GGA-PBEsol run on ScGaWO6 (P-31c) (remark: without LO-TO splitting) finished: highest zone-center phonon frequency = 801 cm⁻¹
GGA-PBEsol run on La2SiO5 (lanthanum oxyorthosilicate) (C2/c, monoclinic), +1.5% (001) biaxial strain (remark: without LO-TO splitting) finished: highest zone-center phonon frequency = 908 cm⁻¹
r²SCAN run on Hf7W6O30 (P3, trigonal) (remark: without LO-TO splitting) finished: highest zone-center phonon frequency = 977 cm⁻¹
GGA-PBEsol run on H8NC3Cl (P2_1/c, monoclinic) (remark: without LO-TO splitting) finished: highest zone-center phonon frequency = 3002 cm⁻¹
HSE run on HfPdAuAl (F-43m, cubic) (remark: without LO-TO splitting) finished: highest zone-center phonon frequency = 216 cm⁻¹
GGA-PBEsol run on MnPd2 (Cmcm, orthorhombic) (remark: not the ground state; without LO-TO splitting) finished: highest zone-center phonon frequency = 237 cm⁻¹
PET-MAD-S 1.6+D3(BJ) (machine-learned potential) run on ScAlBr6 (Fm-3m, cubic) (remark: without LO-TO splitting) finished: highest zone-center phonon frequency = 293 cm⁻¹
PET-OMat-S (machine-learned potential) run on Fe2Pt7 (Fmmm, orthorhombic) (remark: without LO-TO splitting) finished: highest zone-center phonon frequency = 215 cm⁻¹
MACE-MPA-0 (machine-learned potential) run on Hf3RhNi2Al3 (P-62m, hexagonal) (remark: without LO-TO splitting) finished: highest zone-center phonon frequency = 327 cm⁻¹
PET-OMat-S (machine-learned potential) run on Cr4SiN3 (P6_3/mmc, hexagonal) (remark: not the ground state; without LO-TO splitting) finished: highest zone-center phonon frequency = 572 cm⁻¹
PET-MAD-S 1.6 (machine-learned potential) run on Pd2Pt6Zr (Imm2, orthorhombic) (remark: without LO-TO splitting) finished: highest zone-center phonon frequency = 199 cm⁻¹
MACE-MPA-0 (machine-learned potential) run on Y2HfScZn12 (P-6m2, hexagonal) (remark: without LO-TO splitting) finished: highest zone-center phonon frequency = 180 cm⁻¹
SevenNet-0 (machine-learned potential) run on ZrNiPdSi2 (I-4m2, tetragonal) (remark: without LO-TO splitting) finished: highest zone-center phonon frequency = 527 cm⁻¹
SevenNet-0 (machine-learned potential) run on Sr3Sc2TiO9 (P-3m1, trigonal) (remark: without LO-TO splitting) finished: highest zone-center phonon frequency = 719 cm⁻¹
SevenNet-l3i5 (machine-learned potential) run on Sr2NbIrO6 (Fm-3m) (remark: without LO-TO splitting) finished: highest zone-center phonon frequency = 785 cm⁻¹
r²SCAN run on Pt2AuAl (P4/mmm, tetragonal) (remark: without LO-TO splitting) finished: highest zone-center phonon frequency = 353 cm⁻¹